At the r2SCAN+rVV10 with HSE06 band edges level, Pt(111) on a SnO2-ended BaSnO$_{3}$(001) substrate shows an n-type Schottky barrier height of 0.637 eV.
According to r2SCAN+rVV10 with HSE06 band edges, orthorhombic Mo$_{2}$C(010)/cubic CsCl(110) (remark: this method failed a lab check: a barrier's change between two metals on one substrate) has an n-type Schottky barrier height of 1.70 eV and a p-type Schottky barrier height of 4.89 eV.